rev-vdW-DF2//r2SCAN+rVV10 gives the reaction HI(g) → I(surface) + 1/2 H2(g) on I-covered Al(111) at a coverage of 7.3 I atoms/nm², starting from the clean surface (in-plane supercell area: 0.83 nm2) (remark: r2SCAN+rVV10 missed its lab check; a rebuilt layer, which a real surface needn't reach) a coverage-averaged reaction energy, 0 → this coverage of -1.31 eV.
r2SCAN+rVV10 gives the reaction HF(g) → HF(surface, split or whole) on Si(110), with one H on each top Si atom, after adsorbing 3.2 HF per nm² (1.25 nm² cell) (remark: this method missed its lab check on metals; a rebuilt layer, which a real surface needn't reach) a coverage-averaged reaction energy, 0 → this coverage of -1.07 eV and a mean reaction energy between 2.4 nm⁻² and this coverage of -1.15 eV.
rev-vdW-DF2//r2SCAN+rVV10 predicts that the reaction 1/2 Cl2(g) → Cl(surface) on Cl-covered Cu(110) at a coverage of 8.4 Cl atoms/nm², starting from the clean surface (in-plane supercell area: 0.72 nm2) (remark: r2SCAN+rVV10 missed its lab check) has a coverage-averaged reaction energy, 0 → this coverage of -1.98 eV and a mean reaction energy between 5.6 nm⁻² and this coverage of -1.48 eV.
rev-vdW-DF2//r2SCAN+rVV10 gives the reaction OH(surface) + HBr(g) → Br(surface) + H2O(g) on hydroxylated monoclinic HfO2(001), with 7.6 bridging OH per nm², after replacing 7.6 OH per nm² by Br (1.05 nm² cell) (remark: not checked against measurements) a coverage-averaged reaction energy, 0 → this coverage of 0.21 eV and a mean reaction energy between 5.7 nm⁻² and this coverage of 0.58 eV.